Calculations on an adsorbed rhenium cluster of 4 atoms on single-layer WS2 (most stable horizontal arrangement) with r²SCAN+rVV10 yield a shortest Re-Re distance within the cluster of 2.30 Å, a shortest distance to a surface S atom of 2.30 Å, a net Bader charge on the cluster of 0.93 e, a net Hirshfeld spin moment on the cluster of 1.8 μB and an adhesion energy against the free cluster frozen in this shape (positive if bound) of 3.49 eV.

Calculations on Re6 cluster adsorbed on the bare (100) surface of distorted cubic TaN (most stable horizontal arrangement) with DFT-PBEsol (remark: a soft, vacancy-free slab, unlike the real crystal; the flat form isn't level) yield a shortest Re-Re distance within the cluster of 2.37 Å, a shortest distance to a surface N atom of 1.97 Å, a net Bader charge on the cluster of -0.53 e, a net Hirshfeld spin moment on the cluster of 0.0 μB and an adhesion energy against the free cluster frozen in this shape (positive if bound) of 17.33 eV.

Calculations on 4-atom Re cluster on the Cu(111) surface (lowest-energy 3D or upright configuration) with r²SCAN+rVV10 yield a shortest Re-Re distance within the cluster of 2.27 Å, a shortest distance to a surface Cu atom of 2.45 Å, a net Bader charge on the cluster of 0.35 e, a net Hirshfeld spin moment on the cluster of 0.5 μB and an adhesion energy against the free cluster frozen in this shape (positive if bound) of 8.17 eV.